Task: estimate the r²SCAN-D4//ωB97X-D3(BJ) result for the dissociation of Mo(SiH₃)F₅ into Mo(SiH₃)F₄ and F in the gas phase (remark: not checked against measurements).
Answer: energy required to break the bond at T = 0 K 3.86 eV

Q: What does B2GP-PLYP-D3(BJ)//ωB97X-D3(BJ) give for the gas-phase dissociation HfCpBr → HfCp + Br (remark: not checked against measurements; a ground state's spin is unsure; spin-contaminated)?
A: The energy required to break the bond at T = 0 K is 4.88 eV.

Task: estimate the CCSD(T)//ωB97X-D3(BJ) result for the dissociation of PBr₂ into PBr and Br in the gas phase (remark: not checked against measurements).
Answer: energy required to break the bond at T = 0 K 2.57 eV

Task: estimate the PBE0-D3(BJ)//ωB97X-D3(BJ) result for the dissociation of C₄F₁₀ into CF₃CFCF₂CF₃ and F in the gas phase (parent molecule: decafluorobutane) (remark: not checked against measurements).
Answer: energy required to break the bond at T = 0 K 4.70 eV

Task: estimate the r²SCAN-D4//ωB97X-D3(BJ) result for the dissociation of SiOCl into SiCl and O in the gas phase (remark: not checked against measurements).
Answer: energy required to break the bond at T = 0 K 5.82 eV

Task: estimate the ωB97M-V//ωB97X-D3(BJ) result for the gas-phase dissociation AlCl2(NHtBu) → AlCl2 + NHtBu (remark: not checked against measurements).
Answer: energy required to break the bond at T = 0 K 4.36 eV

Q: What does r²SCAN-D4//ωB97X-D3(BJ) give for the gas-phase dissociation SiMeI2 → SiMeI + I (remark: not checked against measurements)?
A: The energy required to break the bond at T = 0 K is 2.24 eV.

Q: What does B2GP-PLYP-D3(BJ)//ωB97X-D3(BJ) give for the gas-phase dissociation CFClBrI → CClBrI + F (remark: not checked against measurements)?
A: The energy required to break the bond at T = 0 K is 4.28 eV.

Q: What does B2GP-PLYP-D3(BJ)//ωB97X-D3(BJ) give for the gas-phase dissociation SeMe(SiH3) → Se(SiH3) + CH3 (remark: not checked against measurements)?
A: The energy required to break the bond at T = 0 K is 2.58 eV.

Task: estimate the r²SCAN-D4//ωB97X-D3(BJ) result for the dissociation of GaFI₂ into GaI₂ and F in the gas phase (remark: not checked against measurements).
Answer: energy required to break the bond at T = 0 K 4.98 eV

Q: What does r²SCAN-D4//ωB97X-D3(BJ) give for the gas-phase dissociation Ta(tBu)Cl4 → Ta(tBu)Cl3 + Cl (remark: not checked against measurements)?
A: The energy required to break the bond at T = 0 K is 3.85 eV.

Q: What does r²SCAN-D4//ωB97X-D3(BJ) give for the gas-phase dissociation c-C4H8 → C4H7 (SMILES [CH]1CCC1) + H (parent molecule: cyclobutane) (remark: not checked against measurements)?
A: The energy required to break the bond at T = 0 K is 3.95 eV.

Q: What does r²SCAN-D4//ωB97X-D3(BJ) give for the gas-phase dissociation Hf(NH2)(NMe2) → Hf(NH2) + NMe2 (remark: not checked against measurements)?
A: The energy required to break the bond at T = 0 K is 3.67 eV.

Task: estimate the B2GP-PLYP-D3(BJ)//ωB97X-D3(BJ) result for the gas-phase dissociation TiF3(NMe2) → TiF2(NMe2) + F (remark: not checked against measurements).
Answer: energy required to break the bond at T = 0 K 5.90 eV

Task: estimate the r²SCAN-D4//ωB97X-D3(BJ) result for the gas-phase dissociation Ge(NMe2)3 → Ge(NMe2)2 + NMe2 (remark: not checked against measurements).
Answer: energy required to break the bond at T = 0 K 1.04 eV

Task: estimate the CCSD(T)//ωB97X-D3(BJ) result for the gas-phase dissociation NH2OH → H2NO + H (parent molecule: hydroxylamine) (remark: not checked against measurements).
Answer: energy required to break the bond at T = 0 K 3.27 eV